hybrid DFT (HSE06) run on Pd2Te3 [R-3m], neutral vacant Te site (6-fold site), 35-atom cell finished: electronic DOS in a window of about ±0.4 eV centered on the Fermi energy = 0.468 states/eV per atom
DFT (PBEsol) run on AlGa5P2Sb4 [P3m1], Cd dopant on an Al site, 1 in 4 finished: ΔE_sub = 0.65 eV
SG4 run on BiSbGe2O7 [C2] finished: volume per atom = 14.3 Å³/atom
DD-r2SCANH run on SiO2 [Ibam], Cd substituting for Si (site 2 of 2), 16.7% Cd (remark: doubtful) finished: calculated maximum gap around the Fermi energy = 3.935 eV, calculated energy gap between occupied and unoccupied states = 3.935 eV; vs experiment: undoped SiO2 (phase not stated): band gap = 9.0 eV (indirect)
WC run on MnFeAu8Zn6 [I4/mmm] finished: electronic DOS in a window of about ±0.4 eV centered on the Fermi energy = 0.412 states/eV per atom, spin polarization near the Fermi level = -35.25 %, largest single-site spin moment (m_max) = 3.892 Bohr magnetons
HISS run on KTlCdSnTe4 [I222], (010) surface, 4.2 Å film (remark: doubtful: it includes the strain energy of another functional's geometry) finished: surface energy γ = 0.18 J/m²
vdW-DF-C09 run on 6H-FeBaO3 [P63/mmc] finished: electronic DOS in a window of about ±0.4 eV centered on the Fermi energy = 0.245 states/eV per atom, spin polarization near the Fermi level = -67.12 %, largest single-site spin moment (m_max) = 3.508 Bohr magnetons
MACE-MPA-0 (machine-learned potential) run on PdBaP [P63/mmc] finished: lowest optical phonon frequency at Γ (imaginary shown as negative) = 58.79 1/cm
DFT (LDA) run on Mg2SnSiN4 [P21], neutral Mg vacancy (site 2 of 2), 32-atom cell finished: total magnetic moment per cell = 2 Bohr magnetons, largest single-site spin moment (m_max) = 0.653 Bohr magnetons
DFT (r2SCAN) run on V3Ti2C4 [C2/m] finished: volume per atom = 10.3 Å³/atom
hybrid DFT (HSE06) run on SnCoMnTi [F-43m] finished: calculated energy gap = 0.98 eV
DFT (r2SCAN) run on SnScO2 [R-3m] finished: volume per atom = 14.9 Å³/atom